{"compound": "trigonal Ge2SbGaTe5", "space_group": "#156", "system": "+2% biaxial strain in the (0001) plane", "method": "DFT (LDA)", "remark": "doubtful", "average DOS within approximately ±0.2 eV of the Fermi level [states/eV per atom]": 0.250}
{"compound": "ZrGeN2", "space_group": "P4/mmm", "method": "DFT-PBEsol", "average DOS within approximately ±0.2 eV of the Fermi level [states/eV per atom]": 0.393, "mean carrier speed at the Fermi energy [10⁵ m/s]": 7.014}
{"compound": "tetragonal Ru-Rh-Al compound RuRhAl2", "space_group": "#123", "system": "at 12 GPa", "method": "DFT-r2SCAN", "average DOS within approximately ±0.2 eV of the Fermi level [states/eV per atom]": 0.334, "mean carrier speed at the Fermi energy [10⁵ m/s]": 6.530}
{"compound": "rhombohedral PbGeAs2", "space_group": "#160", "method": "r2SCAN+D3(BJ)", "average DOS within approximately ±0.2 eV of the Fermi level [states/eV per atom]": 0.057}
{"compound": "TaNbAsP", "space_group": "Pmm2", "system": "-0.8% uniaxial strain along [010]", "method": "DFT-PBE", "remark": "doubtful", "average DOS within approximately ±0.2 eV of the Fermi level [states/eV per atom]": 0.141}
{"compound": "rhombohedral CdGeP2", "space_group": "#160", "system": "-3% biaxial strain in the (0001) plane", "method": "DFT-PBEsol", "average DOS within approximately ±0.2 eV of the Fermi level [states/eV per atom]": 0.284, "elastic strain energy [meV per atom]": 15.37, "mean in-plane stress σ∥ (positive = tensile) [GPa]": -3.622}
{"compound": "monoclinic W-Ti compound WTi3", "space_group": "#10", "method": "DFT-PBEsol", "average DOS within approximately ±0.2 eV of the Fermi level [states/eV per atom]": 1.434, "mean carrier speed at the Fermi energy [10⁵ m/s]": 2.272}
{"compound": "ZnCdNF", "space_group": "P3m1", "system": "at 5 GPa", "method": "DFT-PBEsol", "average DOS within approximately ±0.2 eV of the Fermi level [states/eV per atom]": 0.124}
{"compound": "tetragonal Mg-In compound MgIn3", "space_group": "#123", "system": "started as P4/mmm", "method": "DFT (LDA)", "average DOS within approximately ±0.2 eV of the Fermi level [states/eV per atom]": 0.416, "shear modulus (VRH average) [GPa]": 11.61, "E_Hill [GPa]": 32.12, "elastic constant C11 [GPa]": 67.68, "elastic constant C12 [GPa]": 33.66, "elastic constant C13 [GPa]": 36.59}
{"compound": "trigonal Ga2AlNAs2", "space_group": "#156", "method": "PBE+SOC", "average DOS within approximately ±0.2 eV of the Fermi level [states/eV per atom]": 0.093}
{"compound": "Fe7Ni", "space_group": "C2/m", "system": "+2% biaxial strain in the (001) plane, other dimensions held", "method": "DFT-PBE", "average DOS within approximately ±0.2 eV of the Fermi level [states/eV per atom]": 0.896, "spin polarization around the Fermi energy [%]": 2.60, "largest on-site spin moment [μ_B]": 2.377}
{"compound": "Mn2Ni4TlGa", "space_group": "R-3m", "method": "vdW-DF-cx", "average DOS within approximately ±0.2 eV of the Fermi level [states/eV per atom]": 0.640, "spin polarization around the Fermi energy [%]": -22.41, "largest on-site spin moment [μ_B]": 3.451}
{"compound": "beta-Hg", "space_group": "I4/mmm", "experiment": "Hg (solid, R-3m): Young's modulus 27.4 GPa (83 K)", "method": "DFT-r2SCAN", "remark": "doubtful: it relaxed to a cell whose proportions differ from the given one's by over 8%", "average DOS within approximately ±0.2 eV of the Fermi level [states/eV per atom]": 0.187, "mean carrier speed at the Fermi energy [10⁵ m/s]": 10.36, "shear modulus (VRH average) [GPa]": 3.23, "E_Hill [GPa]": 9.14, "elastic constant C11 [GPa]": 19.61, "elastic constant C12 [GPa]": 16.23}
{"compound": "rhombohedral HfNb4C2N3", "space_group": "#160", "system": "at 8 GPa", "method": "BLYP", "average DOS within approximately ±0.2 eV of the Fermi level [states/eV per atom]": 0.326}
{"compound": "monoclinic cobalt palladium telluride Co3PdTe4", "space_group": "#10", "method": "DFT-PBE", "remark": "doubtful", "average DOS within approximately ±0.2 eV of the Fermi level [states/eV per atom]": 0.930}
{"compound": "monoclinic Ag-Cu-Sn compound Ag3Cu3Sn2", "space_group": "#6", "system": "+3% shear strain between [010] and [100]", "method": "PW91", "average DOS within approximately ±0.2 eV of the Fermi level [states/eV per atom]": 0.285}
{"compound": "hexagonal Pd-Cu-Al compound Pd2CuAl", "space_group": "#187", "system": "at 4 GPa", "method": "WC", "average DOS within approximately ±0.2 eV of the Fermi level [states/eV per atom]": 0.497}
{"compound": "Pt2CoNi", "space_group": "P2/m", "method": "RPBE", "average DOS within approximately ±0.2 eV of the Fermi level [states/eV per atom]": 1.209, "mean carrier speed at the Fermi energy [10⁵ m/s]": 3.020, "spin polarization around the Fermi energy [%]": -69.37, "largest on-site spin moment [μ_B]": 1.920}
{"compound": "cubic Al-Ag compound AlAg", "space_group": "#221", "method": "SCAN", "average DOS within approximately ±0.2 eV of the Fermi level [states/eV per atom]": 0.407, "mean carrier speed at the Fermi energy [10⁵ m/s]": 8.685}
{"compound": "Mo2BC", "space_group": "I-4m2", "method": "DFT-PBEsol", "average DOS within approximately ±0.2 eV of the Fermi level [states/eV per atom]": 0.453}
{"compound": "rhombohedral lanthanum scandium hydride LaScH6", "space_group": "#166", "method": "DFT-PBE", "remark": "doubtful", "average DOS within approximately ±0.2 eV of the Fermi level [states/eV per atom]": 0.074}
{"compound": "B1 CdTe", "method": "r2SCAN+D4", "average DOS within approximately ±0.2 eV of the Fermi level [states/eV per atom]": 0.337, "mean carrier speed at the Fermi energy [10⁵ m/s]": 5.178}
{"compound": "PtCuCo", "space_group": "F-43m", "method": "r2SCAN+rVV10", "average DOS within approximately ±0.2 eV of the Fermi level [states/eV per atom]": 1.020, "mean carrier speed at the Fermi energy [10⁵ m/s]": 2.838, "spin polarization around the Fermi energy [%]": -74.09, "largest on-site spin moment [μ_B]": 2.222}
{"compound": "tetragonal Mn-Zn-Al compound Mn2ZnAl", "space_group": "#123", "method": "DFT-PBEsol", "average DOS within approximately ±0.2 eV of the Fermi level [states/eV per atom]": 0.691, "mean carrier speed at the Fermi energy [10⁵ m/s]": 3.751, "spin polarization around the Fermi energy [%]": -46.37, "largest on-site spin moment [μ_B]": 2.448}